First-principles data

When Mg2LuSbO6 (C2/m, No. 12) is calculated with r2SCAN, the mean distance from the Mg site to its 5 nearest neighbours is 2.131 Å.